transition-state theory on rev-vdW-DF2//r²SCAN+rVV10 (no better than guessing on published processes) run on bare TiN(100) vs. amorphous SiO2 (4.1 OH nm⁻²), initial uptake of MoO2Br2 after the inhibitor aniline (100 Pa; a layer with a one-molecule gap in each cell wherever it stays), p_precursor = 10 Pa (remark: this method missed its lab check on sticking probabilities; first steps on ideal surfaces, not a film's selectivity; one patch of a glass that a learned potential made; the limits are for a further step that takes 1 s or no time; the slab has a lower form; this approach missed its lab check on selectivity; uptake on TiN(100) may be too high) finished: log₁₀ of uptake rate on TiN(100) over SiO2 (lower limit, 250 °C) = 3.4, log₁₀ of uptake rate on TiN(100) over SiO2 (lower limit, 400 °C) = 3.8, log₁₀ of uptake rate on TiN(100) over SiO2 (lower limit, 550 °C) = 4.0, upper bound on log10(r_TiN(100)/r_SiO2) at 250 °C = 6.5, upper bound on log10(r_TiN(100)/r_SiO2) at 400 °C = 6.2, upper bound on log10(r_TiN(100)/r_SiO2) at 550 °C = 6.0